At the r²SCAN on HSE06 geometries level, a N(i) center in HZO (Pc) (polar orthorhombic phase, Hf and Zr in alternate (001) planes, charge 0, spin 1/2, about C1 symmetry, nucleus: Hf with 6 O at 2.06 to 2.24 Å and 1 N at 2.11 Å, 2.11 Å from the atom with the most spin) shows a N↑ − N↓ in the atom's Voronoi cell of 0.003 electrons. At the r²SCAN on HSE06 geometries level, a C(O)-N(O) pair in beta-gallium oxide (C2/m) (charge 0, spin 1/2, on the O site with 3 Ga at a mean 1.87 Å and the O site with 3 Ga at a mean 1.87 Å, about Cs symmetry, nucleus: N with 1 C at 1.43 Å and 3 Ga at 1.97 to 2.06 Å, part of the defect, 1.43 Å from the atom with the most spin) (remark: this charge is never the stable one) shows a N↑ − N↓ in the atom's Voronoi cell of 0.137 electrons. According to DD-PBE0 on HSE06 geometries, F on O's site next to Sn on Si's site in α-quartz SiO2 (P3221) (charge 0, spin 1/2, about C1 symmetry, nucleus: Si with 4 O at 1.59 to 1.62 Å, 3.31 Å from the atom with the most spin) has a N↑ − N↓ in the atom's Voronoi cell of 0.004 electrons. At the PBEsol on HSE06 geometries level, a vacancy of As next to interstitial H in zinc-blende GaAs (F-43m) (charge -1, spin 1/2, about C1 symmetry, nucleus: Ga with 3 As at 2.49 to 2.67 Å, 1 Ga at 2.73 Å and 1 H at 2.77 Å, 3.62 Å from the atom with the most spin) (remark: this charge is never the stable one) shows a N↑ − N↓ in the atom's Voronoi cell of 0.046 electrons. At the HSE06 level, a V(Ge)-V(Ge) pair in diamond-cubic germanium (Fd-3m) (at the measured lattice, charge -2, spin 1, about C2h symmetry, nucleus: Ge with 4 Ge at 2.45 to 2.52 Å, 2.52 Å from the atom with the most spin, mean of 4 alike) (remark: the ground state is unsure; probably depends on the cell's size) shows a N↑ − N↓ in the atom's Voronoi cell of 0.042 electrons, a s-orbital spin population in the atom's PAW sphere of 0.004 electrons, a l = 1 component of the spin population in the atom's PAW sphere of 0.017 electrons and a d contribution to the site's PAW-sphere spin magnetisation of 0.001 electrons. At the r²SCAN on HSE06 geometries level, a Mn(Si) center in 4H-silicon carbide (4H polytype, charge +1, spin 1, on the hexagonal site of Si, about C3v symmetry, nucleus: C with 4 Si at 1.88 to 1.89 Å, 4.74 Å from the atom with the most spin, mean of 6 alike) (remark: may be spin-contaminated) shows a N↑ − N↓ in the atom's Voronoi cell of -0.010 electrons. According to HSE06, a P(Si)-H(i) pair in beta-silicon nitride (charge +1, spin 1/2, about C1 symmetry, nucleus: Si with 4 N at 1.72 to 1.78 Å, 2.7 Å from the atom with the most spin, mean of 2 alike) (remark: this charge is never the stable one) has a N↑ − N↓ in the atom's Voronoi cell of -0.001 electrons. At the PBEsol on HSE06 geometries level, an As(Al) center in α-alumina (R-3c) (charge -3, spin 1/2, about C1 symmetry, nucleus: Al with 6 O at 1.85 to 2.02 Å, 2.67 Å from the atom with the most spin) (remark: this charge is never the stable one) shows a N↑ − N↓ in the atom's Voronoi cell of 0.055 electrons. According to HSE06, an O(i) center in cassiterite (tin dioxide) (charge +1, spin 1/2, about C1 symmetry, nucleus: Sn with 7 O at 1.94 to 2.34 Å, 2.28 Å from the atom with the most spin) has a N↑ − N↓ in the atom's Voronoi cell of -0.002 electrons, a l = 1 component of the spin population in the atom's PAW sphere of -0.001 electrons, a d contribution to the site's PAW-sphere spin magnetisation of -0.002 electrons and a f-orbital spin population in the atom's PAW sphere of -0.001 electrons. According to DD-PBE0 on HSE06 geometries, a Cu(Ti) center in tetragonal strontium titanate (I4/mcm) (charge -2, spin 1/2, about C1 symmetry, nucleus: Ti with 6 O at 1.86 to 2.06 Å, 3.84 Å from the atom with the most spin, mean of 2 alike) (remark: some of the distortion may be the host's own) has a N↑ − N↓ in the atom's Voronoi cell of 0.013 electrons. According to HSE06, Cl on N's site in wurtzite AlN (P63mc) (charge -1, spin 1/2, about Cs symmetry, nucleus: Al with 4 N at 1.87 to 1.90 Å, 5.22 Å from the atom with the most spin, mean of 2 alike) has a N↑ − N↓ in the atom's Voronoi cell of 0.003 electrons, a s-orbital spin population in the atom's PAW sphere of 0.001 electrons and a l = 1 component of the spin population in the atom's PAW sphere of 0.001 electrons. According to PBEsol on HSE06 geometries, a Ta(i) center in monoclinic hafnium oxide (charge 0, spin 1/2, about C1 symmetry, nucleus: Hf with 7 O at 2.12 to 2.26 Å and 1 Ta at 2.64 Å, 2.64 Å from the atom with the most spin) has a N↑ − N↓ in the atom's Voronoi cell of 0.169 electrons. At the PBEsol on HSE06 geometries level, a Ge(Si)-Si(i) pair in diamond cubic silicon (Fd-3m) (charge +1, spin 1/2, about Cs symmetry, nucleus: Ge with 4 Si at 2.39 to 2.43 Å, part of the defect, 3.09 Å from the atom with the most spin) (remark: this charge is never the stable one) shows a N↑ − N↓ in the atom's Voronoi cell of 0.017 electrons. According to DD-PBE0 on HSE06 geometries, vanadium replacing Ga in IGZO (P2/m) (Ga and Zn ordered in rows, charge +1, spin 1/2, about Cs symmetry, nucleus: V with 5 O at 1.71 to 2.12 Å, part of the defect and with the most spin) has a N↑ − N↓ in the atom's Voronoi cell of 0.968 electrons. At the DD-PBE0 on HSE06 geometries level, a V(O) center in bixbyite yttrium oxide (charge +1, spin 1/2, about C1 symmetry, nucleus: Y with 5 O at 2.16 to 2.29 Å, 3.71 Å from the atom with the most spin) shows a N↑ − N↓ in the atom's Voronoi cell of 0.127 electrons. According to HSE06, a vacancy of Ga next to a vacancy of P in zinc-blende GaP (F-43m) (charge -3, spin 1/2, about Cs symmetry, nucleus: P with 4 Ga at 2.35 to 2.39 Å, 2.39 Å from the atom with the most spin, mean of 2 alike) has a N↑ − N↓ in the atom's Voronoi cell of 0.058 electrons, a s-orbital spin population in the atom's PAW sphere of 0.006 electrons, a l = 1 component of the spin population in the atom's PAW sphere of 0.021 electrons and a d contribution to the site's PAW-sphere spin magnetisation of 0.003 electrons. According to PBEsol on HSE06 geometries, a Fe(Ti) center in anatase titanium dioxide (I4_1/amd) (charge 0, spin 2, about D2d symmetry, nucleus: Fe with 6 O at 1.83 to 1.98 Å, part of the defect and with the most spin) has a N↑ − N↓ in the atom's Voronoi cell of 3.138 electrons. According to HSE06, a B(Ge)-V(Si) pair in zinc-blende SiGe (an ordered alloy, charge -1, spin 1, about C3v symmetry, nucleus: Ge with 4 Si at 2.40 to 2.42 Å, 4.09 Å from the atom with the most spin, mean of 6 alike) (remark: the ground state is unsure) has a N↑ − N↓ in the atom's Voronoi cell of 0.032 electrons, a s-orbital spin population in the atom's PAW sphere of 0.003 electrons, a l = 1 component of the spin population in the atom's PAW sphere of 0.017 electrons and a d contribution to the site's PAW-sphere spin magnetisation of 0.001 electrons. According to DD-PBE0 on HSE06 geometries, a Ge(Hf) center in hafnium silicate (I4_1/amd) (charge -1, spin 1/2, about C2v symmetry, nucleus: Si with 4 O at 1.62 to 1.63 Å, 3.5 Å from the atom with the most spin, mean of 2 alike) (remark: this charge is never the stable one) has a N↑ − N↓ in the atom's Voronoi cell of 0.006 electrons. According to HSE06, a V(O) center in monoclinic zirconia (P2_1/c) (charge -1, spin 1/2, on the O site with 4 Zr at a mean 2.21 Å, about C1 symmetry, nucleus: Zr with 6 O at 2.07 to 2.26 Å, 3.43 Å from the atom with the most spin) has a N↑ − N↓ in the atom's Voronoi cell of 0.080 electrons, a s-orbital spin population in the atom's PAW sphere of 0.008 electrons, a l = 1 component of the spin population in the atom's PAW sphere of 0.002 electrons and a d contribution to the site's PAW-sphere spin magnetisation of 0.039 electrons.